Computed values

CsHB2P2O9 in P2_1/c / DFT (r2SCAN) / average partial charge on cesium by Bader partitioning: 0.93 e / average partial charge on hydrogen by Bader partitioning: 0.68 e / average partial charge on boron by Bader partitioning: 2.46 e / average partial charge on phosphorus by Bader partitioning: 3.90 e / average partial charge on oxygen by Bader partitioning: -1.59 e
Tm2Cr2C3 in C2/m / DFT (r2SCAN) / average partial charge on thulium by Bader partitioning: 1.67 e / average partial charge on chromium by Bader partitioning: 0.97 e / average partial charge on carbon by Bader partitioning: -1.76 e
Ca3FeN3 in Cmcm / DFT (r2SCAN) / average partial charge on calcium by Bader partitioning: 1.43 e / average partial charge on iron by Bader partitioning: 0.79 e / average partial charge on nitrogen by Bader partitioning: -1.70 e
NpS2Cl2 in C2/m / r2SCAN+rVV10 / average partial charge on neptunium by Bader partitioning: 2.12 e / average partial charge on sulfur by Bader partitioning: -0.41 e / average partial charge on chlorine by Bader partitioning: -0.65 e
Y3Cu2Zn4 in C2/m / DFT (r2SCAN) / average partial charge on yttrium by Bader partitioning: 1.66 e / average partial charge on copper by Bader partitioning: -0.95 e / average partial charge on zinc by Bader partitioning: -0.77 e
PrPdSi in P2_1/c / DFT (r2SCAN) / average partial charge on praseodymium by Bader partitioning: 1.56 e / average partial charge on palladium by Bader partitioning: -1.07 e / average partial charge on silicon by Bader partitioning: -0.50 e
Ba2SrGa2Si2 in Immm / DFT (r2SCAN) / average partial charge on barium by Bader partitioning: 1.12 e / average partial charge on strontium by Bader partitioning: 1.37 e / average partial charge on gallium by Bader partitioning: -0.52 e / average partial charge on silicon by Bader partitioning: -1.29 e
SrPd12B6 in R-3m / DFT (r2SCAN) / average partial charge on strontium by Bader partitioning: 1.52 e / average partial charge on palladium by Bader partitioning: -0.16 e / average partial charge on boron by Bader partitioning: 0.07 e
Ca3Cu2In4 in C2/m / DFT (r2SCAN) / average partial charge on calcium by Bader partitioning: 1.36 e / average partial charge on copper by Bader partitioning: -0.67 e / average partial charge on indium by Bader partitioning: -0.69 e
Ba8RhAu2 in C2/m / r2SCAN+rVV10 / average partial charge on barium by Bader partitioning: 0.62 e / average partial charge on rhodium by Bader partitioning: -1.87 e / average partial charge on gold by Bader partitioning: -1.55 e
BaPdGa3 in Cmcm / DFT (r2SCAN) / average partial charge on barium by Bader partitioning: 1.22 e / average partial charge on palladium by Bader partitioning: -0.85 e / average partial charge on gallium by Bader partitioning: -0.13 e
Ta5Sb in Cmmm / DFT (r2SCAN) / average partial charge on tantalum by Bader partitioning: 0.20 e / average partial charge on antimony by Bader partitioning: -0.99 e
PbMg(SO4)2 in C2/m / DFT (r2SCAN) / average partial charge on lead by Bader partitioning: 1.60 e / average partial charge on magnesium by Bader partitioning: 1.79 e / average partial charge on sulfur by Bader partitioning: 4.11 e / average partial charge on oxygen by Bader partitioning: -1.45 e
Ti2GaSi in Amm2 / DFT (r2SCAN) / average partial charge on titanium by Bader partitioning: 1.27 e / average partial charge on gallium by Bader partitioning: -1.13 e / average partial charge on silicon by Bader partitioning: -1.41 e
CsPTeO5 in P-1 / DFT (r2SCAN) / average partial charge on cesium by Bader partitioning: 0.91 e / average partial charge on phosphorus by Bader partitioning: 3.85 e / average partial charge on tellurium by Bader partitioning: 2.47 e / average partial charge on oxygen by Bader partitioning: -1.45 e
Ag2GeBr4 in Fdd2 / r2SCAN+rVV10 / average partial charge on silver by Bader partitioning: 0.53 e / average partial charge on germanium by Bader partitioning: 0.99 e / average partial charge on bromine by Bader partitioning: -0.51 e
Ba2GaSbN in P2_1/m / r2SCAN+rVV10 / average partial charge on barium by Bader partitioning: 1.28 e / average partial charge on gallium by Bader partitioning: 0.24 e / average partial charge on antimony by Bader partitioning: -1.12 e / average partial charge on nitrogen by Bader partitioning: -1.68 e
Pd5SnTe in P4/mmm / DFT (r2SCAN) / average partial charge on palladium by Bader partitioning: -0.21 e / average partial charge on tin by Bader partitioning: 0.83 e / average partial charge on tellurium by Bader partitioning: 0.24 e
La3Co4Sn4 in I-43m / DFT (r2SCAN) / average partial charge on lanthanum by Bader partitioning: 1.34 e / average partial charge on cobalt by Bader partitioning: -0.32 e / average partial charge on tin by Bader partitioning: -0.69 e
SrMnCl4 in I4_1/amd / r2SCAN+U+rVV10 / average partial charge on strontium by Bader partitioning: 1.66 e / average partial charge on manganese by Bader partitioning: 1.42 e / average partial charge on chlorine by Bader partitioning: -0.77 e
CaFeP2O7 in P2_1/c / r2SCAN+U / average partial charge on calcium by Bader partitioning: 1.70 e / average partial charge on iron by Bader partitioning: 1.52 e / average partial charge on phosphorus by Bader partitioning: 3.88 e / average partial charge on oxygen by Bader partitioning: -1.57 e
DyZn5Al3 in I4/mmm / DFT (r2SCAN) / average partial charge on dysprosium by Bader partitioning: 1.38 e / average partial charge on zinc by Bader partitioning: -0.51 e / average partial charge on aluminum by Bader partitioning: 0.39 e
CeSc2WO8 in Cmmm / DFT (r2SCAN) / average partial charge on cerium by Bader partitioning: 2.40 e / average partial charge on scandium by Bader partitioning: 2.15 e / average partial charge on tungsten by Bader partitioning: 3.18 e / average partial charge on oxygen by Bader partitioning: -1.23 e
Rb7ZrP4 in Pmn21 / r2SCAN+rVV10 / average partial charge on rubidium by Bader partitioning: 0.72 e / average partial charge on zirconium by Bader partitioning: 1.73 e / average partial charge on phosphorus by Bader partitioning: -1.70 e